Simulation summary

At the HSE06+SOC level, holes in barium copper scandium telluride BaCuScTe3 (Cmcm, orthorhombic) shows a highest power factor normalised by the relaxation time at 300 K of 3.2 ×10¹⁰ W/(m K² s), a highest power factor normalised by the relaxation time at 600 K of 11 ×10¹⁰ W/(m K² s) and a highest power factor normalised by the relaxation time at 900 K of 20 ×10¹⁰ W/(m K² s). At the HSE06+SOC level, holes in C2H3KN8O2 (P-1, triclinic) (remark: The holes are so heavy that they may hop rather than move in bands, which the calculation assumes) shows a highest power factor normalised by the relaxation time at 300 K of 3.5 ×10¹⁰ W/(m K² s), a highest power factor normalised by the relaxation time at 600 K of 3.4 ×10¹⁰ W/(m K² s) and a highest power factor normalised by the relaxation time at 900 K of 2.9 ×10¹⁰ W/(m K² s). At the r2SCAN+SOC level, electrons in CsNdO2 (P63/mmc) shows a highest power factor normalised by the relaxation time at 300 K of 11 ×10¹⁰ W/(m K² s), a highest power factor normalised by the relaxation time at 600 K of 32 ×10¹⁰ W/(m K² s) and a highest power factor normalised by the relaxation time at 900 K of 55 ×10¹⁰ W/(m K² s). At the r2SCAN+SOC level, negative charge carriers (e⁻) in BiGeF5 (P1, triclinic) shows a highest power factor normalised by the relaxation time at 300 K of 7.7 ×10¹⁰ W/(m K² s), a highest power factor normalised by the relaxation time at 600 K of 11 ×10¹⁰ W/(m K² s) and a highest power factor normalised by the relaxation time at 900 K of 13 ×10¹⁰ W/(m K² s). At the r2SCAN+SOC level, holes in SrCaGaGeN (P21/m, monoclinic) (remark: The undoped crystal's own electrons and holes change the coefficient by 10 μV/K or more up to 10¹⁸ per cm³ at 300 K, up to 10¹⁹ at 600 K and up to 10²⁰ at 900 K, and the second set's often at heavier doping and lower temperature too. Those values hang on the gap, and on giving electrons and holes the same relaxation time. r2SCAN usually makes a gap too narrow. HSE06 gives these bands a gap of 0.49 eV) shows a highest power factor normalised by the relaxation time at 300 K of 7.1 ×10¹⁰ W/(m K² s), a highest power factor normalised by the relaxation time at 600 K of 22 ×10¹⁰ W/(m K² s) and a highest power factor normalised by the relaxation time at 900 K of 37 ×10¹⁰ W/(m K² s). According to HSE06+SOC, holes in ordered Hg0.25Zn0.75S (Pmn21, orthorhombic) has a highest power factor normalised by the relaxation time at 300 K of 9.4 ×10¹⁰ W/(m K² s), a highest power factor normalised by the relaxation time at 600 K of 30 ×10¹⁰ W/(m K² s) and a highest power factor normalised by the relaxation time at 900 K of 50 ×10¹⁰ W/(m K² s). According to HSE06+SOC, holes in Ca6Si2O (Fm-3m, cubic) has a highest power factor normalised by the relaxation time at 300 K of 23 ×10¹⁰ W/(m K² s), a highest power factor normalised by the relaxation time at 600 K of 39 ×10¹⁰ W/(m K² s) and a highest power factor normalised by the relaxation time at 900 K of 51 ×10¹⁰ W/(m K² s). At the r2SCAN+SOC level, holes in bismuth copper selenide BiCuSe2 (Pnma, orthorhombic) (remark: The undoped crystal's own electrons and holes change the coefficient by 10 μV/K or more up to 10¹⁹ per cm³ at 600 K and up to 10²⁰ at 900 K, and the second set's often at heavier doping and lower temperature too. Those values, of which some even have their sign reversed, hang on the gap, and on giving electrons and holes the same relaxation time. r2SCAN usually makes a gap too narrow. HSE06 gives these bands a gap of 0.75 eV) shows a highest power factor normalised by the relaxation time at 300 K of 8.8 ×10¹⁰ W/(m K² s), a highest power factor normalised by the relaxation time at 600 K of 27 ×10¹⁰ W/(m K² s) and a highest power factor normalised by the relaxation time at 900 K of 42 ×10¹⁰ W/(m K² s). According to r2SCAN+SOC, holes in double perovskite Ba2ScTaO6 (Fm-3m, cubic) has a highest power factor normalised by the relaxation time at 300 K of 36 ×10¹⁰ W/(m K² s), a highest power factor normalised by the relaxation time at 600 K of 65 ×10¹⁰ W/(m K² s) and a highest power factor normalised by the relaxation time at 900 K of 79 ×10¹⁰ W/(m K² s). According to r2SCAN+SOC, holes in potassium fluoroboratoberyllate (R-3c, rhombohedral) has a highest power factor normalised by the relaxation time at 300 K of 15 ×10¹⁰ W/(m K² s), a highest power factor normalised by the relaxation time at 600 K of 22 ×10¹⁰ W/(m K² s) and a highest power factor normalised by the relaxation time at 900 K of 25 ×10¹⁰ W/(m K² s). At the r2SCAN+SOC level, electrons in CdZnTe2 (P3m1) shows a maximum power factor divided by relaxation time at 900 K with a Seebeck coefficient magnitude of at least 100 μV/K of 6.5 ×10¹⁰ W/(m K² s). At the HSE06+SOC level, electrons in Cu2ZnSnTe2Se2 (C2) shows a highest power factor normalised by the relaxation time at 300 K of 4.4 ×10¹⁰ W/(m K² s), a highest power factor normalised by the relaxation time at 600 K of 13 ×10¹⁰ W/(m K² s) and a highest power factor normalised by the relaxation time at 900 K of 23 ×10¹⁰ W/(m K² s).